## GeSi2O6 (space group C2), +0.5% biaxial strain in the (001) plane
GGA-PBE results
longest distance from Ge to its first shell of neighbours: 1.754 Å
strain normal to the (001) plane: -0.196 %